RPBE ΔSCF on r²SCAN+rVV10 geometries run on gaseous chlorodimethylaluminium (AlMe2Cl), C atom (bonded to 3 H and Al; one of 2 alike), isolated molecular species (remark: its lab check passed, but lacked some of these elements) finished: C 1s XPS binding energy on the vacuum scale with single-line experimental calibration = 289.88 eV, shift in C 1s core ionisation energy relative to carbon attached to 4 H in CH4 gas = -0.96 eV
r²SCAN ΔSCF on r²SCAN+rVV10 geometries run on H-terminated Si(100)-(2×1) (one H per dimer atom), C atom (in C4H9O; bonded to 2 H, O and C) of reacted butanal (turned into C4H9O (with H from the slab, on Si)), surface concentration Γ = 0.85 nm⁻² (remark: other products may be lower) finished: C 1s XPS binding energy referred to the vacuum level of the surface before adsorption and calibrated to a single measured peak = 290.71 eV
PBEsol ΔSCF on r²SCAN+rVV10 geometries run on clean amorphous InGaZnO4, C atom (bonded to 3 H and In; C-In 2.16 Å) of intact adsorbed (3-dimethylaminopropyl)dimethylindium, surface concentration Γ = 0.86 nm⁻² (remark: its lab check passed, but had no case like this; one small patch, and a learned potential made the glass; partly dissociated, with a bond stretched by over 18%; at best metastable, as a reacted form is lower) finished: C 1s XPS binding energy referred to the vacuum level of the surface before adsorption and calibrated to a single measured peak = 290.13 eV
HSE06 ΔSCF on r²SCAN+rVV10 geometries run on dried amorphous SiO2, with strained, exposed Si and 1.4 free OH per nm², C atom (in C3H7O; bonded to 3 H and C; one of 2 alike) of reacted iPrOH (split into C3H7O (on Si) and H (on O)), coverage 0.69 per nm² (remark: its lab check passed, but had no case like this; one small patch, and a learned potential made the glass; the surface is metastable, as it has a lower form; other products may be lower) finished: C 1s XPS binding energy referred to the vacuum level of the surface before adsorption and calibrated to a single measured peak = 290.41 eV
HSE06 ΔSCF on r²SCAN+rVV10 geometries run on amorphous Al2O3 with a surface OH density of 7.2 nm⁻², C atom (bonded to 3 H and Si; C-Si 1.88 Å; one of 2 alike) of intact adsorbed trimethyl(pyrrolidino)silane, surface concentration Γ = 0.90 nm⁻² (remark: its lab check passed, but had no case like this; one small patch, and a learned potential made the glass; the surface is metastable, as it has a lower form; a bond of the surface opens) finished: C 1s XPS binding energy referred to the vacuum level of the surface before adsorption and calibrated to a single measured peak = 290.15 eV
HSE06 ΔSCF on r²SCAN+rVV10 geometries run on hydroxylated monoclinic HfO2(-111), with 2.3 terminal OH and 2.3 bridging OH per nm², C atom (bonded to O and Ru; one of 3 alike) of intact adsorbed tricarbonyl(2,3-dimethylbutadiene)ruthenium, coverage 0.76 per nm² (remark: its lab check passed, but had no case like this; less sure, as electrons probably drifted into a level that the hole pulls down) finished: C 1s XPS binding energy referred to the vacuum level of the surface before adsorption and calibrated to a single measured peak = 293.43 eV
r²SCAN ΔSCF on r²SCAN+rVV10 geometries run on (0001)-oriented β-Si3N4 with surface concentrations of 6.0 × 10¹⁴ NH2/cm² and 6.0 × 10¹⁴ NH/cm², C atom (in C4H10Ga; bonded to 2 H, C and Ga; one of 2 alike) of the adsorbed product of the step N-H* + GaEt3 → N-GaEt2* + C2H6, surface concentration Γ = 0.67 nm⁻² (remark: its lab check passed, but had no case like this; the product may have lower forms) finished: C 1s XPS binding energy referred to the vacuum level of the surface before adsorption and calibrated to a single measured peak = 287.25 eV
PBEsol ΔSCF on r²SCAN+rVV10 geometries run on Ir(111)-(2×2)-O (θ = 1/4, fcc sites), C atom (in CF; bonded to F, and to O and Ir of the surface) of reacted CF2 (split into CF (on Ir and O) and F (on Ir)), surface concentration Γ = 0.98 nm⁻² (remark: its lab check passed, but had no case like this; other products may be lower) finished: Fermi-referenced C 1s XPS binding energy calibrated to a single measured peak = 287.23 eV
PBEsol ΔSCF on r²SCAN+rVV10 geometries run on adsorbate-free Cu(111), C atom (bonded to H and 2 C; one of 2 alike) of intact adsorbed thiophene, surface concentration Γ = 1.14 nm⁻² (remark: its lab check passed, but had no case like this) finished: Fermi-referenced C 1s XPS binding energy calibrated to a single measured peak = 284.65 eV
r²SCAN ΔSCF on r²SCAN+rVV10 geometries run on gaseous tetraethyltin (SnEt4), C atom (bonded to 2 H, C and Sn; one of 4 alike), isolated molecule finished: C 1s XPS binding energy on the vacuum scale with single-line experimental calibration = 289.45 eV, shift in C 1s core ionisation energy relative to carbon attached to 4 H in CH4 gas = -1.39 eV, initial-state contribution to the C 1s core-level shift relative to C bonded to 4 H in gas-phase CH4 = 0.23 eV, final-state relaxation contribution to the C 1s chemical shift from carbon bonded to 4 hydrogen atoms in the free CH4 molecule = -1.62 eV
PBEsol ΔSCF on r²SCAN+rVV10 geometries run on gaseous tris(ethylcyclopentadienyl)yttrium (Y(EtCp)3), C atom (bonded to 3 C and Y; one of 3 alike), isolated molecular species (remark: its lab check passed, but lacked some of these elements) finished: C 1s XPS binding energy on the vacuum scale with single-line experimental calibration = 289.68 eV, shift in C 1s core ionisation energy relative to carbon attached to 4 H in CH4 gas = -1.16 eV
PBEsol ΔSCF on r²SCAN+rVV10 geometries run on p(2×1)-O/Mo(110) (0.5 ML, threefold hollow), C atom (bonded to H and 2 N) of intact adsorbed imidazole, surface concentration Γ = 0.89 nm⁻² (remark: its lab check passed, but had no case like this; at best metastable, as a reacted form is lower) finished: Fermi-referenced C 1s XPS binding energy calibrated to a single measured peak = 286.25 eV
r²SCAN ΔSCF on r²SCAN+rVV10 geometries run on bare Ru(0001), C atom (in C6H13S; bonded to 2 H and 2 C; one of 4 alike) of reacted HexSH (split into C6H13S (on Ru) and H (on Ru)), coverage 0.99 per nm² (remark: its lab check passed, but had no case like this; other products may be lower) finished: Fermi-referenced C 1s XPS binding energy calibrated to a single measured peak = 284.32 eV
PBEsol ΔSCF on r²SCAN+rVV10 geometries run on clean (010) face of orthorhombic NiSi (Pnma, shortest axis b), C atom (bonded to 2 C and O, and to Si of the surface) of intact adsorbed acetylacetone (enol), surface concentration Γ = 0.89 nm⁻² (remark: its lab check passed, but had no case like this; the thin slab distorts; the surface is metastable, as it has a lower form) finished: Fermi-referenced C 1s XPS binding energy calibrated to a single measured peak = 286.16 eV
RPBE ΔSCF on r²SCAN+rVV10 geometries run on clean RuAl(110) slab, C atom (bonded to 3 H and N; one of 4 alike) of intact adsorbed SiH2(NMe2)2, surface concentration Γ = 1.00 nm⁻² (remark: its lab check passed, but had no case like this; at best metastable, as a reacted form is lower) finished: Fermi-referenced C 1s XPS binding energy calibrated to a single measured peak = 285.12 eV
RPBE ΔSCF on r²SCAN+rVV10 geometries run on adsorbate-free Rh(111), C atom (in C6H5CoO; bonded to H, 2 C and Co; one of 5 alike) of the adsorbed product of the step CoCp(CO)2 → Co(C5H5)(CO)* + CO*, surface concentration Γ = 1.01 nm⁻² (remark: its lab check passed, but had no case like this; the product may have lower forms; a charge-transfer final state, so the main line may lie higher) finished: Fermi-referenced C 1s XPS binding energy calibrated to a single measured peak = 284.26 eV
RPBE ΔSCF on r²SCAN+rVV10 geometries run on clean cubic TaN(100) in a distorted geometry, C atom (bonded to 3 H and C) of intact adsorbed EtSH, surface concentration Γ = 0.65 nm⁻² (remark: its lab check passed, but had no case like this; the thin slab distorts; the surface is metastable, as it has a lower form; the slab is probably too thin, so it may be 0.4 eV off; a charge-transfer final state, so the main line may lie higher) finished: Fermi-referenced C 1s XPS binding energy calibrated to a single measured peak = 286.51 eV
RPBE ΔSCF on r²SCAN+rVV10 geometries run on gaseous bis(1-dimethylamino-2-methyl-2-propoxo)nickel (Ni(dmamp)2), C atom (bonded to 2 H, N and C; one of 2 alike), isolated molecular species (remark: its lab check passed, but lacked some of these elements) finished: C 1s XPS binding energy on the vacuum scale with single-line experimental calibration = 290.65 eV, shift in C 1s core ionisation energy relative to carbon attached to 4 H in CH4 gas = -0.19 eV
PBEsol ΔSCF on r²SCAN+rVV10 geometries run on (0001) face of wurtzite-structure ZnO after hydroxylation, carrying 5.6 OH bridges per nm², C atom (in C5H7O2; bonded to 3 H and C; one of 2 alike) of reacted acetylacetone (enol) (split into C5H7O2 (on Zn) and H (on O)), surface concentration Γ = 0.92 nm⁻² (remark: the slab has an unscreened polarization field; the slab's own field lowers the top's lines by roughly 0.2 eV against the substrate's; other products may be lower) finished: C 1s XPS binding energy referred to the vacuum level of the surface before adsorption and calibrated to a single measured peak = 288.87 eV
PBEsol ΔSCF on r²SCAN+rVV10 geometries run on bare CoSi2(111), ending in a Si-Co-Si trilayer, C atom (bonded to 2 H, C and S) of intact adsorbed EtSH, coverage 0.91 per nm² (remark: its lab check passed, but had no case like this) finished: Fermi-referenced C 1s XPS binding energy calibrated to a single measured peak = 284.90 eV
PBEsol ΔSCF on r²SCAN+rVV10 geometries run on clean NiAl(110) slab, C atom (bonded to 3 H and Al; one of 2 alike) of intact adsorbed AlMe2(OiPr), surface concentration Γ = 1.08 nm⁻² (remark: its lab check passed, but had no case like this) finished: Fermi-referenced C 1s XPS binding energy calibrated to a single measured peak = 282.99 eV
HSE06 ΔSCF on r²SCAN+rVV10 geometries run on gaseous difluorocarbene (CF2), C atom (bonded to 2 F), isolated molecular species finished: C 1s XPS binding energy on the vacuum scale with single-line experimental calibration = 298.57 eV, shift in C 1s core ionisation energy relative to carbon attached to 4 H in CH4 gas = 7.73 eV
r²SCAN ΔSCF on r²SCAN+rVV10 geometries run on bare AlN(10-10), C atom (in C2H6N; bonded to 3 H and N; one of 2 alike) of reacted SiMe2(NMe2)2 (split into C4H12NSi (on Al and N) and C2H6N (on Al)), coverage 1.08 per nm² (remark: its lab check passed, but had no case like this; other products may be lower) finished: C 1s XPS binding energy referred to the vacuum level of the surface before adsorption and calibrated to a single measured peak = 290.17 eV
HSE06 ΔSCF on r²SCAN+rVV10 geometries run on gaseous (tert-butylimido)tris(diethylamido)niobium (Nb(NtBu)(NEt2)3), C atom (bonded to 2 H, N and C; one of 6 alike), isolated molecular species (remark: its lab check passed, but lacked some of these elements) finished: C 1s XPS binding energy on the vacuum scale with single-line experimental calibration = 290.78 eV, shift in C 1s core ionisation energy relative to carbon attached to 4 H in CH4 gas = -0.06 eV